Simulation summary

| Crystal | Space group | Method | Remark | Result |
|---|---|---|---|---|
| Rb2ZnFe2Te4 | Ibam | r2SCAN+rVV10 | - | largest atomic moment 3.34 μB; magnetisation 0.00 T; lead of parallel spins over the best other order -40.2 meV per magnetic atom |
| Sc2Hf4Ta2C7 | R-3m | r2SCAN | - | volume 12.9 Å³/atom |
| TiTa4N5(10-12) surface | P6_3/mmc | r2SCAN | - | surface energy 2.83 J/m2 |
| gadolinium pyrogermanate | P4_12_12 | HSE06 | the magnetic order is undecided | net moment 0.00 μB/atom |